Calculated properties

Compound & Space group & Case & Theory & Remark & Result \\
\hline
HfZrO4 & Cmmm & Y on Hf's site & HSE06 & - & distance from the Y atom to its nearest neighbour, O (charge +1) 2.10 Å; displacement of the Y atom from the lattice site (charge +1) 0.41 Å; distance from the Y atom to its nearest neighbour, O (charge 0) 2.16 Å; displacement of the Y atom from the lattice site (charge 0) 0.14 Å; distance from the Y atom to its nearest neighbour, O (charge -1) 2.20 Å; displacement of the Y atom from the lattice site (charge -1) 0.01 Å \\
Al(N(CH3)2)2(acac) adsorbed on Al/Ni-terminated NiAl(110) & - & acac: acetylacetonate & rev-vdW-DF2 & this method missed its lab check & adsorption energy (negative if bound) -2.07 eV; formation energy (against Al(s), CH4(g), H2O(g), NH3(g) and H2(g)) 4.73 eV \\
gas-phase reaction Co(iPr-amd)2 → CoH(iPr-amd) + CH3CH(CH3)NC(CH3)NC(CH3)CH3 & - & iPr-amd: N,N'-diisopropylacetamidinate & PBE0-D3(BJ) & - & magnitude of the transition state's imaginary frequency 441 cm-1; C-H distance in the transition state (breaking bond) 1.904 Å; Co-N distance in the transition state (breaking bond) 2.742 Å; Co-H distance in the transition state (forming bond) 1.631 Å \\
the reaction SiClCH2CHCH2* → SiCH2CHCH2* + Cl* on Si-terminated CoSi2(111) & - & - & harmonic transition-state theory on RPBE//rev-vdW-DF2 & the saddle has no imaginary mode on a rigid slab & log10 of the forward rate constant in s⁻¹ (200 °C) 4.0; log10 of the forward rate constant in s⁻¹ (300 °C) 5.6; log10 of the forward rate constant in s⁻¹ (400 °C) 6.8; log10 of the backward rate constant in s⁻¹ (300 °C, per site at unit coverages) 3.2 \\
monoclinic HfO2 & P21/c & Si on Hf's site, charge -1, spin 1/2, about C1 symmetry, nucleus: O with 1 Si at 1.67 Å and 2 Hf at 2.10 to 2.18 Å, 1.67 Å from the atom with the most spin & r2SCAN on HSE06 geometries & in a test radical the isotropic part was over 25% off the all-electron value & isotropic ¹⁷O hyperfine coupling a -50.7 MHz; axial ¹⁷O hyperfine coupling b (A∥ = a + 2b) -8.99 MHz \\
an isolated pair of neutral Sn and Te atoms & - & lowest electronic state found, relative to the separate atoms & scalar-relativistic CCSD(T) & not checked against measurements & interaction energy (0.9 Å apart) 479.4 eV; interaction energy (1 Å apart) 303.2 eV; interaction energy (1.1 Å apart) 192.8 eV; interaction energy (1.2 Å apart) 124.2 eV; interaction energy (1.3 Å apart) 81.03 eV; interaction energy (1.4 Å apart) 53.23 eV \\
amorphous mixed oxide of indium, gallium and zinc in the atomic proportions 2:1:1 & - & In atom (neighbours O at 2.06, 2.07, 2.08, 2.13 and 2.50 Å; nearest metal Ga at 3.11 Å; 2.34 Å from the defect) at an O vacancy (charge +1; the missing O was bonded to 3 In and 1 Zn; nearest metals In at 2.0 Å, Zn at 2.1 Å, In at 2.3 Å, In at 2.3 Å and In at 3.7 Å) & LAK on r2SCAN geometries & a learned potential made the glass; it may ionize in a larger cell; this form is never the stable one in HSE06 & net s spin on the atom (in its PAW sphere) 0.009 electrons; net p spin on the atom (in its PAW sphere) 0.005 electrons; net d spin on the atom (in its PAW sphere) 0.004 electrons \\
gas-phase dissociative ionization e⁻ + iBu → CH3CH(CH)CH3 + H⁺ + 2 e⁻ & - & parent molecule: isobutyl radical & B2GP-PLYP-D3(BJ)//ωB97X-D3(BJ) & not checked against measurements & thermochemical threshold energy at 0 K 18.12 eV \\
O(2×2)/Ru(0001) surface with hcp-site O at 1/4 ML coverage & - & surface Ru atom (bonded to H and 9 Ru; 1.2 Å below the adsorbate-free surface's top heavy atom) beside intact adsorbed HexSH, adsorbate coverage of 0.99 per nm² & r2SCAN ΔSCF on r2SCAN+rVV10 geometries & its lab check passed, but had no case like this & core-level Ru 3d5/2 binding energy (from the Fermi level, calibrated to one measured line) 279.55 eV; core-level Ru 3d5/2 binding-energy shift (relative to the substrate's own line) -0.44 eV; initial-state part of the Ru 3d5/2 shift (relative to the substrate's own line) -0.41 eV; final-state (screening) part of the Ru 3d5/2 shift (relative to the substrate's own line) -0.03 eV \\
polar Pca2₁ phase of HfO$_2$ with 6.25 cat.% Sc and 6.25 cat.% Ta & - & σ = 0, Hf$_{28}$Sc$_2$Ta$_2$O$_{64}$ SQS (one configuration), monodomain, direction 1 = longest axis, direction 3 = +P defined from the fluorite structure & r2SCAN+rVV10 & not checked against measurements & piezoelectric constant e33 -1.38 C/m²; piezoelectric constant e31 -1.69 C/m²; piezoelectric constant e32 -1.47 C/m²; piezoelectric constant e15 -0.26 C/m²; piezoelectric constant e24 0.64 C/m² \\
hydroxylated m-ZrO$_2$($\bar{1}$11) surface (4.5 bridging OH/nm²) & - & reaction O-H* + Hf(NMe2)4 → O-Hf(NMe2)3* + HNMe2 (Hf(NMe2)4 = tetrakis(dimethylamido)hafnium) at a full inhibitor layer of butanethiol (bound by BuSH + OH* → C4H9S* + H2O; 3.0 per nm²), 1.33 nm² slab cell, gas phase at 10 Pa & transition-state theory on ωB97M-V//r2SCAN+rVV10 & not checked against measurements; with estimated vibrations & log10 of the net rate per site in s⁻¹, ignoring competing reactions (150 °C) -9.9; log10 of the net rate per site in s⁻¹, ignoring competing reactions (250 °C) -9.6; log10 of the net rate per site in s⁻¹, ignoring competing reactions (350 °C) -9.3 \\
Sr-substituted rutile TiO$_2$ with interstitial hydrogen (16-f.u. supercell, 1 Sr_Ti, 2 H_i) & - & space group P1, lowest-energy configuration sampled, fully relaxed at zero pressure, a ≤ b in the parent rutile frame & PBEsol & not checked against measurements; the rutile cell can't hold a distortion that may lower it; undoped rutile TiO2 comes out much too soft; includes local shifts around the defects & mean polar displacement of Ti along a 0.010 Å; mean polar displacement of Ti along b 0.046 Å; mean polar displacement of Ti along c 0.007 Å; ionic polarization from formal charges 9.5 μC/cm² \\
β-phase Si$_3$N$_4$ (0001) surface with areal densities of 6.0 NH$_2$/nm² and 6.0 NH/nm² & - & band of the bend of NH bonded to Mo and N (mixed with the rock of NH2 bonded to N; the higher in wavenumber of 2 such; one mode per cell) at the reacting site after the step N-MoF5* + N2H4 → N-MoF4(NHNH2)* + HF (earlier: MoF6 binds at N-H and loses F as HF; one surface proton had also moved), 1.5 nm² surface cell & r2SCAN+rVV10 & not checked against measurements; the product may have lower forms & infrared intensity (per cell, field normal to the surface) 0.6 km/mol \\
low-density amorphous InGaZnO$_4$ (5.53 g/cm³) & - & O atom (neighbours Ga at 1.89 Å (which has 4 O), In at 2.10 Å (5 O), In at 2.11 Å (6 O)), defect-free, melt-quenched sample 2, broadened by 1 eV, energy scale aligned to the experimental peak of ZnO & LAK with a full core hole on r2SCAN geometries & not checked against measurements; a learned potential made the glass & peak cross-section of the O K-edge absorption (1st of 4 peaks) 0.90 Mb; peak cross-section of the O K-edge absorption (2nd of 4 peaks) 0.87 Mb; peak cross-section of the O K-edge absorption (3rd of 4 peaks) 0.71 Mb; peak cross-section of the O K-edge absorption (4th of 4 peaks) 0.36 Mb \\
sapphire (Al$_2$O$_3$) & - & carbon-nitrogen pair (C$_{O}$–N$_{O}$), charge 0, spin 1/2, about C1 symmetry, nucleus: Al with 5 O at 1.86 to 2.02 Å and 1 C at 1.94 Å, 1.94 Å from the atom with the most spin & DD-PBE0 on HSE06 geometries & the isotropic part lacks core polarization & isotropic ²⁷Al hyperfine coupling a -30.5 MHz; axial ²⁷Al hyperfine coupling b (A∥ = a + 2b) 1.58 MHz \\
ScNi2In & Fm-3m & (111) top surface, current in that plane and perpendicular to [10-1], single crystal with fully diffuse surfaces & r2SCAN + a Boltzmann size-effect model & not checked against measurements; its bulk resistivity comes from a calculation that missed its lab check & square-wire resistivity at 295 K (5 nm wide) 34.6 μΩ cm; square-wire resistivity at 295 K (10 nm wide) 24.2 μΩ cm; square-wire resistivity at 295 K (20 nm wide) 19.2 μΩ cm \\
an isolated pair of neutral Ir and Hg atoms & - & lowest electronic state found, classical scattering by the repulsive part of the potential, by centre-of-mass energy & scalar-relativistic LDA & not checked against measurements & momentum-transfer cross section (at 100 eV) 5.79 Å²; momentum-transfer cross section (at 300 eV) 3.86 Å²; momentum-transfer cross section (at 1000 eV) 2.30 Å²; momentum-transfer cross section (at 3000 eV) 1.35 Å² \\
reaction Rh(hfac)* + H* → Rh* + Hhfac* on Rh(111) & - & Hhfac: hexafluoroacetylacetone (enol), hfac: hexafluoroacetylacetonate & RPBE//rev-vdW-DF2 & this method puts whole depositions too far uphill & reaction energy (each species adsorbed separately) 0.22 eV \\
H-covered Si(001)-2×1, with its top layer of Ge & - & reaction H* + H* → H2(g) (recombinative desorption; both atoms leave one Ge atom) with both atoms from the first of two neighbouring top atoms that aren't dimerised (GeH-H and GeH-H), 2.36 nm² supercell & RPBE//r2SCAN+rVV10 & r2SCAN+rVV10 missed its lab check on barriers & activation barrier 1.59 eV; reverse barrier (from the adsorbed products) 0.64 eV \\
bare Mo(110) versus amorphous Si3N4 with 4.3 NH2 and 4.3 NH per nm² & - & initial uptake of MoCl5 after the inhibitor 1-octanethiol (100 Pa; a layer with a one-molecule gap in each cell wherever it stays), precursor at 10 Pa & transition-state theory on optB88-vdW//r2SCAN+rVV10 (no better than guessing on published processes) & r2SCAN+rVV10 missed its lab check on sticking probabilities; first steps on ideal surfaces, not a film's selectivity; one patch of a glass that a learned potential made; the slab has a lower form; this approach missed its lab check on selectivity; uptake on Mo(110) is rough; uptake on Si3N4 may be too high & log10 of the uptake rate on Mo(110) over that on Si3N4 (250 °C) -2.5; log10 of the uptake rate on Mo(110) over that on Si3N4 (400 °C) -3.0; log10 of the uptake rate on Mo(110) over that on Si3N4 (550 °C) -2.8 \\
gaseous SiOF(OH)⁻ & - & doublet, anion of: fluoro(hydroxo)oxosilicon & ωB97X-D3(BJ) & - & Hirshfeld charge on the Si atom 0.15 e; Hirshfeld charge on the lone O on the central Si -0.62 e; Hirshfeld charge on the F atom -0.28 e; Hirshfeld charge on the hydroxo ligand -0.25 e; Hirshfeld spin population on the Si atom 0.71; Hirshfeld spin population on the lone O on the central Si 0.14 \\
short-circuited metal-ferroelectric-metal capacitor of P4mm KNbO$_3$(001) with SrO-terminated SrRuO$_3$(001) as the metal & - & ferroelectric thickness 17 cation layers, NbO$_2$ terminal planes, cubic perovskite SrRuO$_3$ contacts strained to match the film, ideally abrupt interfaces, one domain & r2SCAN+rVV10 & not checked against measurements; carriers spilled into the film in r2SCAN+rVV10, so barriers and fields reflect a pinned band edge, not the interface & out-of-plane polarization in the film's middle as a share of the bulk's 71 % \\
tungstenite (WS$_2$) & P6$_3$/mmc & molybdenum at the tungsten position (Mo$_{W}$), 2H polytype, at the measured lattice, charge 0, atom: W with 6 S at 2.40 Å, 3.2 Å from the defect & PBEsol ΔSCF on r2SCAN geometries & such values missed their lab check, which had only other elements & core-level W 4f binding-energy shift (relative to the perfect crystal) 0.01 eV \\
Si–N bond cleavage by F⁻ in the silicon nitride cluster model SiF$_3$-NHSiH$_3$ in aqueous solution & - & 1 further explicit water, etchant at 1 mol/L, associative path & ωB97M-V/SMD//B3LYP-D4 & this method missed its lab check; with so few waters the separated reactants lie too high, so the etchant seems too reactive & Gibbs energy of the product complex relative to the separated reactants (25 °C) -90.8 kJ/mol \\
gas-phase reaction Ti(MeCp)Et3 → Ti(MeCp)HEt2 + C2H4 & - & - & PBE0-D3(BJ) & - & magnitude of the transition state's imaginary frequency 80 cm-1; C-H distance in the transition state (breaking bond) 2.461 Å; Ti-C distance in the transition state (breaking bond) 3.313 Å; Ti-H distance in the transition state (forming bond) 1.721 Å \\
RuAl & Pm-3m & step along [010] on the Al-ended (100) surface, unreconstructed, one layer high, from the vicinal (401) surface with terraces 11.9 Å wide, second lowest-energy edge termination in PBEsol at midway chemical potentials, whose least coordinated atom is Al with 8 neighbours, with 0.5 fewer Al atoms per period than the crystal and its terraces would have & RPBE on rescaled PBEsol geometries & such dipoles came out smaller than the few measured ones & step dipole moment per period (positive if it lowers the work function) -0.601 D \\
rutile GeO$_2$ & - & arsenic at the germanium position (As$_{Ge}$), charge -1, atom: As with 6 O at 2.02 to 2.03 Å, part of the defect & PBEsol ΔSCF on r2SCAN geometries & such values missed their lab check & core-level As 3d binding-energy shift (relative to As on Ge's site at charge +1) -2.70 eV \\
In-doped wurtzite AlN with In on 16.7% of cation sites & - & (0001) layer, 0% biaxial strain, one quasi-random Al$_{40}$In$_8$N$_{48}$ structure, lowest polarization-inversion path found with no constraint on the path, 48 formula units & LDA & not checked against measurements & switching barrier 104.0 meV per formula unit \\
product complex of the gas-phase ligand exchange Rh(cod)Cp + AlH3 → RhH(cod) + AlH2Cp & - & singlet; cod: 1,5-cyclooctadiene & r2SCAN-D4//ωB97X-D3(BJ) & not checked against measurements & enthalpy at 298 K relative to the separated reactants -100.3 kJ/mol \\
Si(100)-(2×1) with H-Si-Si-H surface dimers (one H per dimer atom) & - & reaction [C4H9O3P]H* + Hf(NMe2)4 → [C4H9O3P]Hf(NMe2)3* + HNMe2 (Hf(NMe2)4 = tetrakis(dimethylamido)hafnium) at a full inhibitor layer of butylphosphonic acid (bound by BuPO3H2 + H* → PC4H10O3* + H2; 5.1 per nm²), less one molecule per cell,, surface cell area 1.18 nm² & optB88-vdW//r2SCAN+rVV10 & not checked against measurements & transition-state energy (relative to the separated reactants) 0.38 eV; activation barrier (from the adsorbed state) 1.35 eV; reaction energy (from the separated reactants to the adsorbed products) -0.32 eV; reaction energy (from the separated reactants to the separated products) -0.76 eV \\
methylated a-SiO$_2$ (SiOCH model) with 2.8 Si-CH$_3$ and 1.4 OH per nm² & - & reaction [C2H3O2]* + Ru(tmm)(CO)3 → [C2H3O2]Ru(tmm)(CO)2* + CO (Ru(tmm)(CO)3 = tricarbonyl(trimethylenemethane)ruthenium) at a full inhibitor layer of acetic acid (bound by AcOH + OH* → C2H3O2* + H2O; 0.7 per nm²), 1.45 nm² slab cell, gas phase at 10 Pa & transition-state theory on r2SCAN+rVV10 & not checked against measurements; an unconfirmed saddle; one patch of a glass that a learned potential made; the slab may have a lower form; with estimated vibrations & log10 of the prefactor of the reaction from the adsorbed state in s⁻¹ (250 °C) 13.1; log10 of the rate constant of the reaction from the adsorbed state in s⁻¹ (250 °C) -7.0 \\
O at an interstitial site in amorphous In-Ga-Zn oxide (In:Ga:Zn = 3:1:2 at. ratio) & - & peroxo site, q = 0 geometry: d(O–Ga) = 1.89 Å, d(O–In) = 2.25 Å, d(O′–In) = 2.29 and 2.31 Å, E$_F$ = E$_C$, vs. ½O$_2$ & DD-PBE0 & a learned potential made the glass; not checked against measurements, and a related check on crystals missed; one site in one model & formation energy (charge 0) 0.72 eV; formation energy (charge -2) -1.45 eV \\